DFT results

When the gas-phase dissociation Ta(NtBu)(NEt2)3⁺ → Ta(NEt2)3⁺ + NtBu is calculated with ωB97M-V//ωB97X-D3(BJ) (remark: not checked against measurements), the dissociation energy at 0 K is 4.02 eV.
When the gas-phase dissociative electron attachment e⁻ + BH(NMe2) → BH + NMe2⁻ is calculated with B2GP-PLYP-D3(BJ)//ωB97X-D3(BJ) (remark: not checked against measurements), the thermochemical threshold energy at 0 K is 4.29 eV.
When antipolar orthorhombic (Pbca) ZrO2 with Al on 12.5% of the cation sites, Ti on 6.25% of the cation sites and compensating vacancies on 3.12% of the O sites (stress-free, one quasi-random Zr26Al4Ti2O62 cell) is calculated with HSE06 on r2SCAN+rVV10 geometries (remark: not checked against measurements), the theoretical band gap (counting any defect levels) is 4.47 eV.
We ran DFT-LDA on halite-type Al0.67Sc0.33N with indium replacing 12.5% of the host cations (0 GPa, Al26Sc16In6N48 quasirandom supercell, single configuration) (remark: the same calculation in HSE06 missed its lab check) and found that its theoretical band gap (counting any defect levels) is 1.40 eV.
When Ag3O in P-31m (r2SCAN structure) is calculated with LAK (remark: it has a gap, or nearly one, in some functional, so may be no metal), the product ρλ of resistivity and mean free path (constant mean free path, along a) is 123 ×10⁻¹⁶ Ω m², the product ρλ of resistivity and mean free path (constant mean free path, along c) is 102 ×10⁻¹⁶ Ω m² and the product ρλ of resistivity and mean free path (constant mean free path, from the conductivity's mean over directions) is 115 ×10⁻¹⁶ Ω m².
When an O atom (bonded to 1 In, 1 Ga and 1 Zn; 3.28 Å from the defect) at an O vacancy holding one H (charge +1; as H on metal; the missing O was bonded to 1 In, 2 Ga and 1 Zn; nearest metals Ga at 1.9 Å, Zn at 2.1 Å, In at 2.3 Å, Ga at 2.5 Å and Ga at 2.9 Å) in InGaZnO4 in the amorphous state is calculated with r2SCAN meta-GGA (remark: such values missed their lab check; a learned potential made the glass; the sign means little, as η is near 1), the quadrupole coupling C_Q of ¹⁷O is 4.72 MHz and the field-gradient asymmetry η is 0.94.
We ran transition-state theory on rev-vdW-DF2//r2SCAN+rVV10 on the reaction C4H10N* → C4H9* + HN* at a full inhibitor layer of butylamine (bound by BuNH2 → C4H10N* + ½ H2; 5.9 per nm²) on clean Mo(110) (1.54 nm² of surface per supercell) (remark: r2SCAN+rVV10 missed its lab check on layers' densities and losses; the loss may only thin the layer; the product can fall back, so it assumes a further step that takes 1 s; the products may lie far above their lowest places; with estimated vibrations) and found that its log10 of the net rate per site in s⁻¹, ignoring competing reactions (150 °C) is -1.0, its log10 of the net rate per site in s⁻¹, ignoring competing reactions (250 °C) is 1.8, its log10 of the net rate per site in s⁻¹, ignoring competing reactions (350 °C) is 2.4 and its log10 of the net rate per site in s⁻¹, ignoring competing reactions (450 °C) is 2.1.
We ran DFT-LDA on polar orthorhombic (Pca21) Hf0.5Zr0.5O2 with Co on 6.25% of the cation sites and compensating vacancies on 3.12% of the O sites (stress-free, one quasi-random Hf15Zr15Co2O62 cell) (remark: not checked against measurements) and found that its theoretical band gap (counting any defect levels) is 0.02 eV.
We ran HSE06 hybrid DFT on an Al atom (bonded to 4 O at 1.74 to 1.81 Å; 1.4 Å into the amorphous Al2O3 from the interface) in a stack of amorphous Al2O3 on an amorphous InGa3Zn2O8 substrate (remark: one small model of the interface) and found that its intrinsic-atomic-orbital (IAO) charge of Al (ground state) is 1.32 e.
When gaseous Fe(PF3)2 (name: bis(trifluorophosphine)iron) is calculated with r2SCAN-D4//ωB97X-D3(BJ) (remark: not checked against measurements), the vertical ionization energy is 7.77 eV, the adiabatic ionization energy is 6.71 eV, the vertical electron affinity is 1.47 eV, the adiabatic electron affinity is 1.76 eV and the anion vertical detachment energy is 1.97 eV.
When Ni in place of one Pd atom 3.9 Å below the Pd(100) surface is calculated with r2SCAN+rVV10 on rescaled rev-vdW-DF2 geometries (remark: the same calculation in rev-vdW-DF2 missed its lab check on pure metals; magnetic, but relaxed without spin), the substitution energy (Ni taken from ferromagnetic solid Ni, Pd returned to solid Pd) is 0.25 eV.
When La-substituted wurtzite GaN (16.7% cation-site substitution) ((0001) film, biaxial strain ε = +2%, one quasi-random cation arrangement in a Ga40La8N48 cell) is calculated with r2SCAN+rVV10, the mean Bader charge of Ga is 1.61 e, the mean Bader charge of La is 1.87 e and the mean Bader charge of N is -1.66 e.
When an H atom (neighbours Ga at 1.63 Å (which has 3 O), Zn at 1.83 Å (3 O); nearest O at 2.60 and 2.64 Å) at an O vacancy holding one H (charge +1; as H on metal; the missing O was bonded to 2 Ga and 2 Zn; nearest metals Ga at 1.8 Å, Zn at 2.0 Å, Ga at 2.5 Å, Zn at 2.7 Å and Zn at 2.9 Å) in amorphous Ga-Zn oxide (Ga:Zn = 1:1) is calculated with HSE06 on r2SCAN geometries (remark: such values missed their lab check, which had only other elements; a learned potential made the glass), the quadrupole coupling C_Q of ²H is 0.064 MHz and the field-gradient asymmetry η is 0.34.
We ran LAK on r2SCAN geometries on an In atom (bonded to 6 O; 2.54 Å from the defect) at interstitial H (charge -1; as a hydroxyl; nearest metals Ga at 2.4 Å, Zn at 2.5 Å, Zn at 2.5 Å, In at 2.5 Å and Zn at 2.6 Å) in amorphous mixed oxide of indium, gallium and zinc in the atomic proportions 2:1:3 (remark: such values missed their lab check, which had only other elements; a learned potential made the glass; it may ionize in a larger cell; metals trap two of the electrons, and in HSE06 such forms are almost never as stable as charge +1; includes a lasting rearrangement of the glass) and found that its quadrupole coupling C_Q of ¹¹⁵In is 167 MHz.
When Ta(Si) in tetragonal ordered Ge0.25Si0.75 in P-4m2 (at the 2g position of the ordered alloy, a site surrounded by 2 Si and 2 Ge atoms at 2.38 Å on average, with chemical potentials set to their elemental values) is calculated with rev-vdW-DF2 with HSE06 band edges (remark: not checked against measurements), the formation energy with Fermi level in mid gap is 3.28 eV and the most stable charge with Fermi level in mid gap is 1 e.
We ran HSE06-D3//r2SCAN+rVV10 on MgCp2 adsorbed on bare AlN(10-10) (coverage 1.08 per nm², intact) (remark: not checked against measurements; partly dissociated, with a bond stretched by over 18%) and found that its adsorption energy (negative if bound) is -3.93 eV.
We ran HSE06 on r2SCAN+rVV10 geometries on a freestanding HfO2 membrane with (101) faces and 8 cation layers, derived from the polar oIII polymorph (Pca2_1) (polarization along c, 1 F⁻ adsorbed on the positive surface and 1 O replaced by F on the negative surface per 36 Å² cell) (remark: this method missed its lab check; the k-mesh can miss a band edge) and found that its ionisation energy (from the bulk band edge, polarization's positive face) is 7.83 eV and its ionisation energy (from the bulk band edge, polarization's negative face) is 8.41 eV.
We ran PBEsol on r2SCAN geometries on the recoil ejection of SiF2 from the surface of initially bare Si(100), with buckled dimers (p(2×2)), then modified (added F: 8.5 per nm²) (kick along the outward normal to the group SiF2 as a whole, which has 2 Si-Si bonds to the surface and whose Si lies 1.49 Å below the highest atom, 1.18 nm² cell at 0 K) (remark: the same calculation in r2SCAN missed its lab check on differences between elements' cohesive energies) and found that its frozen-atom removal energy (to take neutral SiF2 far away with every atom frozen) is 3.24 eV.
When gaseous WO2(OEt)2 (name: diethoxodioxotungsten) is calculated with ωB97M-V//ωB97X-D3(BJ), the W 5d share of the extra electron's orbital in the relaxed anion is 63 %, the O 2p share of the extra electron's orbital in the relaxed anion is 18 %, the W 6s share of the extra electron's orbital in the relaxed anion is 10 %, the share of the extra electron's orbital in the relaxed anion that lies outside the free atoms' occupied shells is 5 % and the root-mean-square radius of the extra electron's orbital in the relaxed anion is 1.6 Å.
When a (22-43) twin boundary in TaN with the WC structure is calculated with DFT (PBEsol) (remark: not checked against measurements; the cut leaves faces that lie above the crystal's plain ones), the work of separation is 4.24 J/m².
We ran r2SCAN meta-GGA on an O atom (bonded to 3 In; 1.61 Å from the defect) at interstitial H (charge -1; as a hydroxyl; nearest metals In at 2.8 Å, In at 2.8 Å, In at 2.9 Å, In at 3.0 Å and In at 3.1 Å) in amorphous mixed oxide of indium, gallium and zinc in the atomic proportions 2:1:1 (remark: not checked against measurements; a learned potential made the glass; it may ionize in a larger cell; metals trap two of the electrons, and in HSE06 such forms are almost never as stable as charge +1; includes a lasting rearrangement of the glass; without the cell's charged background, about 0.2 eV higher per unit of positive charge; with the core hole its sign may differ) and found that its initial-state O 1s binding-energy shift (relative to its element's mean in the defect-free film) is -0.31 eV and its initial-state O 1s binding-energy shift (relative to the same atom without the defect) is 0.28 eV.
We ran LAK ΔSCF on r2SCAN geometries on a hydroxyl's O at interstitial H (charge -1; with two electrons trapped on metals) in amorphous mixed oxide of indium, gallium and zinc in the atomic proportions 1:4:1 (remark: a learned potential made the glass; some sites may ionize in a larger cell; some sites include a lasting rearrangement of the glass; most sites are probably less stable than at charge +1) and found that its scatter (1σ) of the core-level O 1s binding-energy shift (over 8 sites) is 0.52 eV.
When interstitial H near the interface of Si3N4 on the polar faces of GaN (1.8 Å into the amorphous Si3N4 from interface 2, the N face, (000-1), of GaN against Si3N4, bonded to 1 N at charge +1, bonded to 1 Si at charge -1) is calculated with TASK (remark: one site in one model; shallow levels aren't counted; its depth differs with its charge), the stable charge with the Fermi level at the VBM of GaN is 1 e and the stable charge with the Fermi level at the CBM of GaN is -1 e.
We ran r2SCAN+rVV10 on 5-atom bismuth cluster on the (110) surface of tungsten (minimum-energy surface-parallel geometry) and found that its shortest Bi-Bi distance within the cluster is 3.20 Å, its shortest distance to a surface W atom is 2.77 Å, its net Bader charge on the cluster is -0.77 e, its net Hirshfeld spin moment on the cluster is 0.0 μB and its adhesion energy against the free cluster frozen in this shape (positive if bound) is 17.70 eV.
We ran r2SCAN with HSE06 band edges on As(Si) in α-quartz SiO2 (dopant-favourable growth limit, (Δμ_As, Δμ_Si) = (-1.51, -6.86) eV with respect to the elements) (remark: not checked against measurements) and found that its formation energy with Fermi level at valence band top (charge +1) is -2.37 eV, its formation energy with Fermi level at valence band top (charge 0) is 1.87 eV, its formation energy with Fermi level at valence band top (charge -1) is 6.27 eV and its formation energy with Fermi level in mid gap is 1.53 eV.
When the gas-phase dissociation SeEtCl → SeEt + Cl is calculated with PBE0-D3(BJ)//ωB97X-D3(BJ) (remark: not checked against measurements), the bond dissociation energy at 0 K is 2.72 eV.
We ran r2SCAN-D4//ωB97X-D3(BJ) on dissociative electron attachment to gas-phase RuH2Cl2 yielding Cl⁻ and RuH2Cl (remark: not checked against measurements; a species has a lower, rearranged form) and found that its thermochemical threshold energy at 0 K is 0.49 eV.
When rupture of the Si–O linkage of Si(OSiH3)3-OH (a molecular model of SiO2) on attack by HF together with CH3COOH in water (associative reaction path, 1 M etchant as a preformed complex, 3 added explicit waters) is calculated with ωB97M-V/C-PCM//B3LYP-D4 (remark: this method missed its lab check; in ωB97M-V/SMD it lies below a neighboring minimum, so is no barrier from that side), the Gibbs energy of the second transition state relative to the separated reactants (H transfer, 25 °C) is 43.6 kJ/mol.
When a lone Au ad-atom on Cu(100) is calculated with RPBE (remark: the same calculation in r2SCAN+rVV10 missed its lab check on barriers), the hopping diffusion barrier in the easiest direction is 0.466 eV and the barrier for exchange with a surface atom is 0.836 eV.
When an O atom (bonded to 2 In, 1 Ga and 1 Zn; 2.77 Å from the defect) at interstitial H (charge -1; as a hydroxyl; nearest metals In at 2.5 Å, In at 2.6 Å, Zn at 2.6 Å, Zn at 2.8 Å and In at 2.9 Å) in amorphous mixed oxide of indium, gallium and zinc in the atomic proportions 1:1:2 is calculated with r2SCAN meta-GGA (remark: not checked against measurements; a learned potential made the glass; metals trap two of the electrons, and in HSE06 such forms are almost never as stable as charge +1; without the cell's charged background, about 0.2 eV higher per unit of positive charge; with the core hole its sign may differ), the initial-state O 1s binding-energy shift (relative to its element's mean in the defect-free film) is -0.02 eV and the initial-state O 1s binding-energy shift (relative to the same atom without the defect) is -0.15 eV.
When Cl atom transfer from adsorbed SiH2Cl to the Si-terminated (112) surface of tetragonal MoSi2, leaving SiH2* is calculated with RPBE//rev-vdW-DF2 (remark: not checked against measurements), the reaction energy (each species adsorbed separately) is -0.33 eV.
We ran PBE0-D3(BJ)//ωB97X-D3(BJ) on gaseous GeOI (name: iodooxogermanium) (remark: not checked against measurements) and found that its vertical ionization energy is 9.62 eV, its adiabatic ionization energy (the cation is rearranged) is 8.25 eV and its adiabatic electron affinity is 3.42 eV.